Computed values

Task: estimate the ωB97M-V//r2SCAN+rVV10 result for a full inhibitor layer of butanoic acid (bound by nPrCOOH + OH* → C4H7O2* + H2O) on amorphous Al2O3 surface bearing 7.2 OH groups per nm² (1.11 nm² cell, 4.5 molecules per nm²) (remark: r2SCAN+rVV10 missed its lab check on layers' densities and losses; one patch of a glass that a learned potential made; the slab has a lower form).
Answer: mean reaction energy per molecule -0.64 eV and adsorption reaction energy of the weakest-bound molecule in the layer (negative = exothermic) -0.71 eV

Q: What does RPBE//r2SCAN+rVV10 give for a full inhibitor layer of hexamethyldisilazane (bound by SiMe3(NHSiMe3) → Si2C6H18N* + ½ H2) on pristine W(110) (1.48 nm² cell, 2.0 molecules per nm²) (remark: r2SCAN+rVV10 missed its lab check on layers' densities and losses; a molecule has in effect broken)?
A: The mean reaction energy per molecule is 1.30 eV.

Task: estimate the r2SCAN+rVV10 result for a full inhibitor layer of pyridine (bound by pyridine → pyridine*) on amorphous SiO2 surface bearing 4.1 OH groups per nm² (1.45 nm² cell, 2.1 molecules per nm²) (remark: this method missed its lab check on layers' densities and losses; one more molecule would fit; one patch of a glass that a learned potential made; the slab has a lower form; this layer may not form).
Answer: mean reaction energy per molecule -0.95 eV and adsorption reaction energy of the weakest-bound molecule in the layer (negative = exothermic) -0.80 eV

Task: estimate the rev-vdW-DF2//r2SCAN+rVV10 result for a full inhibitor layer of hexanethiol (bound by HexSH + OH* → C6H13S* + H2O) on amorphous HfO2 surface bearing 6.7 OH groups per nm² (1.19 nm² cell, 4.2 molecules per nm²) (remark: r2SCAN+rVV10 missed its lab check on layers' densities and losses; one patch of a glass that a learned potential made; the full layer is unfavourable at 200 °C and 100 Pa).
Answer: mean reaction energy per molecule -0.11 eV and adsorption reaction energy of the weakest-bound molecule in the layer (negative = exothermic) 0.09 eV

Q: What does RPBE//r2SCAN+rVV10 give for a full inhibitor layer of (dimethylamino)trimethylsilane (bound by SiMe3(NMe2) → SiC5H14N* + ½ H2) on bare Cu(110) (1.08 nm² cell, 1.9 molecules per nm²) (remark: r2SCAN+rVV10 missed its lab check on layers' densities and losses)?
A: The mean reaction energy per molecule is 1.24 eV and the adsorption reaction energy of the weakest-bound molecule in the layer (negative = exothermic) is 1.42 eV.

Task: estimate the rev-vdW-DF2//r2SCAN+rVV10 result for a full inhibitor layer of butanethiol (bound by BuSH → C4H9S* + ½ H2) on pristine Ru(0001) (1.57 nm² cell, 5.7 molecules per nm²) (remark: r2SCAN+rVV10 missed its lab check on layers' densities and losses).
Answer: mean reaction energy per molecule -2.21 eV and adsorption reaction energy of the weakest-bound molecule in the layer (negative = exothermic) -1.92 eV

Q: What does optB88-vdW//r2SCAN+rVV10 give for a full inhibitor layer of butanal (bound by butanal + H* → C4H9O*) on Si(100)-(2×1), with one H on each dimer atom (1.18 nm² cell, 6.8 molecules per nm²) (remark: r2SCAN+rVV10 missed its lab check on layers' densities and losses; this layer may not form)?
A: The mean reaction energy per molecule is -1.89 eV and the adsorption reaction energy of the weakest-bound molecule in the layer (negative = exothermic) is -1.80 eV.

Q: What does RPBE//r2SCAN+rVV10 give for a full inhibitor layer of (dimethylamino)trimethylsilane (bound by SiMe3(NMe2) → SiC3H9* + C2H6N*) on clean C54-TiSi2(001) (1.57 nm² cell, 1.3 molecules per nm²) (remark: r2SCAN+rVV10 missed its lab check on layers' densities and losses; the slab has a lower form)?
A: The mean reaction energy per molecule is 0.35 eV and the adsorption reaction energy of the weakest-bound molecule in the layer (negative = exothermic) is 0.41 eV.

Task: estimate the rev-vdW-DF2//r2SCAN+rVV10 result for a full inhibitor layer of CF3C2H4SH (bound by CF3C2H4SH → C3H4SF3* + ½ H2) on bare Mo(110) (1.54 nm² cell, 5.9 molecules per nm²) (remark: r2SCAN+rVV10 missed its lab check on layers' densities and losses; its electronic state is in doubt).
Answer: mean reaction energy per molecule -2.33 eV and adsorption reaction energy of the weakest-bound molecule in the layer (negative = exothermic) -1.88 eV

Q: What does rev-vdW-DF2//r2SCAN+rVV10 give for a full inhibitor layer of methanesulfonic acid (bound by MeSO3H → CH3SO3* + ½ H2) on clean TiN(100) surface (1.78 nm² cell, 5.6 molecules per nm²) (remark: r2SCAN+rVV10 missed its lab check on layers' densities and losses)?
A: The mean reaction energy per molecule is -2.56 eV and the adsorption reaction energy of the weakest-bound molecule in the layer (negative = exothermic) is -2.42 eV.

Task: estimate the r2SCAN+rVV10 result for a full inhibitor layer of 2,2,6,6-tetramethyl-3,5-heptanedione (enol) (bound by Hthd + NH2* → C11H19O2* + NH3) on amorphous Si3N4 with 4.3 NH2 and 4.3 NH per nm² (1.16 nm² cell, 1.7 molecules per nm²) (remark: this method missed its lab check on layers' densities and losses; one patch of a glass that a learned potential made; the slab has a lower form; this layer may not form).
Answer: mean reaction energy per molecule -0.47 eV and adsorption reaction energy of the weakest-bound molecule in the layer (negative = exothermic) -0.65 eV